Within r2SCAN with semicore states, an O atom (bonded to 2 In and 3 Zn at 1.97 to 2.53 Å) in a-InZnO (In:Zn = 1:2) (quenched structure 7, no defects) (remark: such values missed their lab check; a learned potential made the glass) is found to have a nuclear quadrupole coupling constant C_Q of ¹⁷O of -2.41 MHz.

An O atom (bonded to 3 Ga; 3.45 Å from the defect) at an O vacancy (charge +2; the missing O was bonded to 4 Ga; nearest metals Ga at 2.0 Å, Ga at 2.1 Å, Ga at 2.3 Å, Ga at 2.4 Å and Ga at 3.6 Å) in a-GaZnO (Ga:Zn = 5:1) was studied in LAK on r2SCAN geometries (remark: such values missed their lab check; a learned potential made the glass), where its nuclear quadrupole coupling constant C_Q of ¹⁷O equals 5.11 MHz.

Within LAK on r2SCAN geometries, an O atom (bonded to 2 In and 1 Ga; 2.57 Å from the defect) at an O vacancy holding one H (charge +1; as H on metal; the missing O was bonded to 4 In; nearest metals In at 2.1 Å, In at 2.1 Å, In at 2.4 Å, In at 2.5 Å and Ga at 3.4 Å) in amorphous In-Ga oxide (In:Ga = 2:1) (remark: such values missed their lab check; a learned potential made the glass) is found to have a nuclear quadrupole coupling constant C_Q of ¹⁷O of 3.83 MHz.

An O atom (bonded to 1 Ga and 2 Zn; 2.89 Å from the defect) (the higher in coupling of 2 such) at interstitial H (charge -1; as H on metal; nearest metals Zn at 1.6 Å, Ga at 2.2 Å, Ga at 2.6 Å, Ga at 3.0 Å and Zn at 3.1 Å) in amorphous In-Ga-Zn-O (In:Ga:Zn = 1:1:4) was studied in r²SCAN (remark: such values missed their lab check; a learned potential made the glass; usually not the lowest form at this charge; includes a lasting rearrangement of the glass), where its nuclear quadrupole coupling constant C_Q of ¹⁷O equals 4.73 MHz and its quadrupole asymmetry parameter η equals 0.65.

An O atom (bonded to 3 Ga at 1.86 to 2.02 Å) (the lower in coupling of 2 such) in amorphous Ga2O3 (defect-free, quenched sample 6) was studied in r2SCAN with semicore states (remark: such values missed their lab check; a learned potential made the glass), where its nuclear quadrupole coupling constant C_Q of ¹⁷O equals 5.18 MHz.

Within HSE06 on r2SCAN geometries, an O atom (bonded to 1 In, 1 Ga and 1 Zn; 2.58 Å from the defect) at an O vacancy holding one H (charge -1; as H on metal; the missing O was bonded to 1 In, 2 Ga and 1 Zn; nearest metals Zn at 1.6 Å, Ga at 2.0 Å, Ga at 2.1 Å, In at 2.5 Å and Ga at 2.9 Å) in amorphous In-Ga-Zn oxide (In:Ga:Zn = 2:3:1) (remark: such values missed their lab check; a learned potential made the glass; it may ionize in a larger cell; metals trap two of the electrons, and in HSE06 such forms are almost never as stable as charge +1) is found to have a nuclear quadrupole coupling constant C_Q of ¹⁷O of 5.84 MHz.

An O atom (bonded to 2 In and 2 Ga; 2.70 Å from the defect) at interstitial H (charge -1; as H on metal; nearest metals Ga at 1.6 Å, Ga at 2.9 Å, In at 2.9 Å, In at 3.0 Å and Ga at 3.2 Å) in a-InGaO (In:Ga = 3:1) was studied in r²SCAN (remark: such values missed their lab check; a learned potential made the glass; usually not the lowest form at this charge), where its nuclear quadrupole coupling constant C_Q of ¹⁷O equals -2.91 MHz and its quadrupole asymmetry parameter η equals 0.76.

Within HSE06 on r2SCAN geometries, an O atom (bonded to 3 In; 3.51 Å from the defect) at interstitial H (charge +1; as a hydroxyl; nearest metals Zn at 2.3 Å, Zn at 2.3 Å, In at 2.5 Å, In at 2.6 Å and In at 2.7 Å) in amorphous In-Zn oxide (In:Zn = 5:1) (remark: such values missed their lab check; a learned potential made the glass; the sign means little, as η is near 1) is found to have a nuclear quadrupole coupling constant C_Q of ¹⁷O of 4.65 MHz.

Within HSE06 on r2SCAN geometries, an O atom (bonded to 1 Ga and 3 Zn; 3.89 Å from the defect) at an O vacancy (charge +2; the missing O was bonded to 2 Ga and 1 Zn; nearest metals Ga at 2.0 Å, Ga at 2.1 Å, Zn at 2.5 Å, Ga at 3.3 Å and Ga at 3.4 Å) in amorphous Ga-Zn oxide (Ga:Zn = 1:1) (remark: such values missed their lab check; a learned potential made the glass; the sign means little, as η is near 1) is found to have a nuclear quadrupole coupling constant C_Q of ¹⁷O of -2.95 MHz.

Within LAK on r2SCAN geometries, an O atom (bonded to 2 In and 2 Zn; to 2 In and 1 Zn without the defect; 2.61 Å from the defect) at an O vacancy (charge 0; the missing O was bonded to 2 In and 2 Zn; nearest metals Zn at 1.5 Å, In at 1.9 Å, In at 2.3 Å, Zn at 2.3 Å and Zn at 3.5 Å) in amorphous In-Ga-Zn-O (In:Ga:Zn = 3:1:1) (remark: such values missed their lab check; a learned potential made the glass; it may ionize in a larger cell) is found to have a nuclear quadrupole coupling constant C_Q of ¹⁷O of 3.12 MHz.

Within LAK on r2SCAN geometries, an O atom (bonded to 3 In; 3.06 Å from the defect) at an O vacancy holding one H (charge +1; as H on metal; the missing O was bonded to 4 In; nearest metals In at 2.3 Å, In at 2.4 Å, In at 2.5 Å, In at 2.6 Å and In at 3.5 Å) in amorphous-phase In2O3 (remark: such values missed their lab check; a learned potential made the glass) is found to have a nuclear quadrupole coupling constant C_Q of ¹⁷O of 4.31 MHz.

Within HSE06 on r2SCAN geometries, an O atom (bonded to 1 In, 1 Ga and 2 Zn; 3.52 Å from the defect) at interstitial H (charge -1; as a hydroxyl; nearest metals In at 2.7 Å, Zn at 2.7 Å, Ga at 2.8 Å, Zn at 2.8 Å and Zn at 3.3 Å) in amorphous In-Ga-Zn-O (In:Ga:Zn = 5:1:6) (remark: such values missed their lab check; a learned potential made the glass; it may ionize in a larger cell; metals trap two of the electrons, and in HSE06 such forms are almost never as stable as charge +1) is found to have a nuclear quadrupole coupling constant C_Q of ¹⁷O of -2.17 MHz.

Within r²SCAN, an O atom (bonded to 1 In, 1 Ga and 1 Zn; 3.08 Å from the defect) at an O vacancy (charge +2; the missing O was bonded to 2 In and 1 Ga; nearest metals Ga at 2.3 Å, In at 2.5 Å, Zn at 2.6 Å, In at 2.9 Å and Zn at 3.2 Å) in a-InGaZnO4 obtained at a quenching rate of 3 K ps⁻¹ (remark: such values missed their lab check; a learned potential made the glass; includes a lasting rearrangement of the glass) is found to have a nuclear quadrupole coupling constant C_Q of ¹⁷O of 4.15 MHz and a quadrupole asymmetry parameter η of 0.65.

Within r2SCAN with semicore states, an O atom (bonded to 3 In and 1 Zn at 2.09 to 2.34 Å) in amorphous In-Ga-Zn-O (In:Ga:Zn = 2:1:2) (quenched structure 5, no defects) (remark: such values missed their lab check; a learned potential made the glass) is found to have a nuclear quadrupole coupling constant C_Q of ¹⁷O of 2.57 MHz.

Within HSE06 on r2SCAN geometries, an O atom (bonded to 3 Ga; 2.77 Å from the defect) at an O vacancy (charge 0; the missing O was bonded to 3 Ga; nearest metals Ga at 1.5 Å, Ga at 1.7 Å, Ga at 1.9 Å, Ga at 3.6 Å and Ga at 3.6 Å) in amorphous In-Ga oxide (In:Ga = 1:5) (remark: such values missed their lab check; a learned potential made the glass; the sign means little, as η is near 1) is found to have a nuclear quadrupole coupling constant C_Q of ¹⁷O of 4.71 MHz.

An O atom (bonded to 1 Ga and 2 Zn; 3.88 Å from the defect) at an O vacancy (charge +2; the missing O was bonded to 1 Ga and 2 Zn; nearest metals Zn at 1.8 Å, Ga at 2.4 Å, Zn at 2.5 Å, Zn at 2.7 Å and Ga at 2.8 Å) in amorphous In-Ga-Zn oxide (In:Ga:Zn = 1:3:6) was studied in r²SCAN (remark: such values missed their lab check; a learned potential made the glass; includes a lasting rearrangement of the glass), where its nuclear quadrupole coupling constant C_Q of ¹⁷O equals 4.45 MHz and its quadrupole asymmetry parameter η equals 0.70.

An O atom (bonded to 2 Ga and 1 Zn at 1.83 to 1.98 Å) in a-GaZnO (Ga:Zn = 1:2) (quenched structure 4, no defects) was studied in LAK on r2SCAN geometries (remark: such values missed their lab check; a learned potential made the glass), where its nuclear quadrupole coupling constant C_Q of ¹⁷O equals 5.35 MHz.

Within r²SCAN, an O atom (bonded to 2 In and 2 Zn; 3.20 Å from the defect) at an O vacancy holding two H (charge 0; as two H on metals; the missing O was bonded to 4 In; nearest metals In at 2.1 Å, In at 2.3 Å, In at 2.4 Å, In at 2.8 Å and Zn at 3.7 Å) in amorphous In-Zn oxide (In:Zn = 2:1) (remark: such values missed their lab check; a learned potential made the glass) is found to have a nuclear quadrupole coupling constant C_Q of ¹⁷O of -1.93 MHz and a quadrupole asymmetry parameter η of 0.87.

Within r²SCAN, an O atom (neighbours In at 2.06 Å (which has 5 O), In at 2.10 Å (5 O), In at 2.17 Å (5 O); 2.94 Å from the defect) at interstitial H (charge -1; as H on metal; nearest metals In at 1.8 Å, In at 2.0 Å, Ga at 3.1 Å, Ga at 3.5 Å and Ga at 3.7 Å) in amorphous In-Ga oxide (In:Ga = 1:1) (remark: such values missed their lab check; a learned potential made the glass; usually not the lowest form at this charge) is found to have a nuclear quadrupole coupling constant C_Q of ¹⁷O of 3.77 MHz and a quadrupole asymmetry parameter η of 0.62.

Within HSE06 on r2SCAN geometries, an O atom (bonded to 4 Zn; 3.55 Å from the defect) at an O vacancy (charge 0; the missing O was bonded to 1 Ga and 3 Zn; nearest metals Zn at 1.6 Å, Ga at 1.6 Å, Zn at 2.4 Å, Zn at 2.4 Å and Ga at 3.2 Å) in amorphous Ga-Zn oxide (Ga:Zn = 1:5) (remark: such values missed their lab check; a learned potential made the glass) is found to have a nuclear quadrupole coupling constant C_Q of ¹⁷O of 2.06 MHz.

An O atom (of a hydroxyl; neighbours Zn at 1.98 Å (which has 4 O), In at 2.17 Å (6 O), Zn at 2.19 Å (5 O); H at 1.013 Å; 1.01 Å from the defect) at interstitial H (charge +1; as a hydroxyl; nearest metals Zn at 2.4 Å, Zn at 2.5 Å, In at 2.5 Å, Ga at 2.7 Å and In at 2.7 Å) in amorphous In-Ga-Zn-O (In:Ga:Zn = 2:1:3) was studied in r²SCAN (remark: such values missed their lab check; a learned potential made the glass; includes a lasting rearrangement of the glass), where its nuclear quadrupole coupling constant C_Q of ¹⁷O equals 4.66 MHz and its quadrupole asymmetry parameter η equals 0.15.

An O atom (bonded to 3 Ga at 1.80 to 1.94 Å) in amorphous In-Ga-Zn-O (In:Ga:Zn = 1:2:1) (quenched structure 6, no defects) was studied in r2SCAN with semicore states (remark: such values missed their lab check; a learned potential made the glass), where its nuclear quadrupole coupling constant C_Q of ¹⁷O equals 5.11 MHz.

Within r2SCAN with semicore states, an O atom (bonded to 1 In, 1 Ga and 1 Zn at 1.81 to 2.17 Å) in amorphous In-Ga-Zn-O (In:Ga:Zn = 1:4:1) (quenched structure 5, no defects) (remark: such values missed their lab check; a learned potential made the glass) is found to have a nuclear quadrupole coupling constant C_Q of ¹⁷O of -3.73 MHz.

An O atom (bonded to 1 Ga and 3 Zn; 3.53 Å from the defect) at interstitial H (charge +1; as a hydroxyl; nearest metals Zn at 2.3 Å, In at 2.4 Å, In at 2.6 Å, In at 2.7 Å and In at 3.5 Å) in amorphous In-Ga-Zn-O (In:Ga:Zn = 3:2:1) was studied in HSE06 on r2SCAN geometries (remark: such values missed their lab check; a learned potential made the glass), where its nuclear quadrupole coupling constant C_Q of ¹⁷O equals 4.28 MHz.

Within r²SCAN, an O atom (bonded to 2 In and 2 Zn; 2.54 Å from the defect) at an O vacancy holding one H (charge -1; as H on metal; the missing O was bonded to 1 In and 2 Zn; nearest metals Zn at 1.7 Å, In at 1.9 Å, Zn at 2.0 Å, Zn at 3.1 Å and Zn at 3.4 Å) in a-InZnO (In:Zn = 1:1) (remark: such values missed their lab check; a learned potential made the glass; it may ionize in a larger cell; metals trap two of the electrons, and in HSE06 such forms are almost never as stable as charge +1) is found to have a nuclear quadrupole coupling constant C_Q of ¹⁷O of -1.03 MHz and a quadrupole asymmetry parameter η of 0.84.

An O atom (bonded to 1 In, 1 Ga and 1 Zn; 2.93 Å from the defect) at interstitial H (charge -1; as H on metal; nearest metals Ga at 1.7 Å, Zn at 2.2 Å, In at 2.2 Å, Zn at 2.8 Å and In at 3.1 Å) in amorphous In-Ga-Zn-O (In:Ga:Zn = 1:1:2) was studied in r²SCAN (remark: such values missed their lab check; a learned potential made the glass; usually not the lowest form at this charge), where its nuclear quadrupole coupling constant C_Q of ¹⁷O equals 5.04 MHz and its quadrupole asymmetry parameter η equals 0.44.

Within LAK on r2SCAN geometries, an O atom (bonded to 3 Ga; to 3 Ga and 1 Zn without the defect; 3.50 Å from the defect) at an O vacancy (charge +2; the missing O was bonded to 3 Ga; nearest metals Ga at 2.5 Å, Ga at 3.3 Å, Zn at 3.3 Å, Zn at 3.4 Å and Ga at 3.5 Å) in a-GaZnO (Ga:Zn = 2:1) (remark: such values missed their lab check; a learned potential made the glass; includes a lasting rearrangement of the glass) is found to have a nuclear quadrupole coupling constant C_Q of ¹⁷O of 4.12 MHz.

An O atom (bonded to 3 In; 2.85 Å from the defect) at an O vacancy with one H 3.2 Å away (charge -1; as H on metal; the missing O was bonded to 2 In, 1 Ga and 1 Zn; the metals nearest to the vacant site are Ga at 1.5 Å, In at 1.9 Å, In at 2.1 Å, Ga at 3.7 Å and In at 3.8 Å) in amorphous In-Ga-Zn-O (In:Ga:Zn = 4:1:1) was studied in r²SCAN (remark: such values missed their lab check; a learned potential made the glass; it may ionize in a larger cell; metals trap two of the electrons, and in HSE06 such forms are almost never as stable as charge +1; includes a lasting rearrangement of the glass), where its nuclear quadrupole coupling constant C_Q of ¹⁷O equals 4.37 MHz and its quadrupole asymmetry parameter η equals 0.30.

Within HSE06 on r2SCAN geometries, an O atom (bonded to 3 In and 1 Zn; 2.65 Å from the defect) at an O vacancy (charge +2; the missing O was bonded to 2 In and 1 Zn; nearest metals Zn at 2.2 Å, In at 2.3 Å, In at 2.4 Å, Zn at 2.7 Å and In at 3.0 Å) in amorphous In-Ga-Zn-O (In:Ga:Zn = 3:1:2) (remark: such values missed their lab check; a learned potential made the glass; includes a lasting rearrangement of the glass) is found to have a nuclear quadrupole coupling constant C_Q of ¹⁷O of 3.33 MHz.

Within LAK on r2SCAN geometries, an O atom (bonded to 2 In, 1 Ga and 1 Zn; 3.27 Å from the defect) at interstitial H (charge -1; as H on metal; nearest metals In at 1.8 Å, In at 2.7 Å, Zn at 2.8 Å, Zn at 2.9 Å and Zn at 3.5 Å) in amorphous In-Ga-Zn-O (In:Ga:Zn = 2:1:1) (remark: such values missed their lab check; a learned potential made the glass; usually not the lowest form at this charge) is found to have a nuclear quadrupole coupling constant C_Q of ¹⁷O of 1.21 MHz.